HSE run on regular As-As bond with added S near the interface of Al2O3 on As-terminated In0.5Ga0.5As(001), 1.2 Å into the In0.5Ga0.5As from interface 1, the upper As-terminated (001) face of In0.5Ga0.5As against Al2O3 (remark: one site in one model; the passivant doesn't stay bonded at the defect; this method missed its lab check) finished: Fermi-contact term A_iso for As-75, atom of highest spin density, q = +1 = 18.5 MHz
HSE run on a regular As-As bond near the interface of Al2O3 on As-terminated GaAs(001), 1.0 Å into the GaAs from interface 1, the upper As-terminated (001) face of GaAs against Al2O3, at a site bonded to 1 As + 2 Ga (remark: one site in one model; this method missed its lab check) finished: Fermi-contact term A_iso for As-75, atom of highest spin density, q = -1 = 115.6 MHz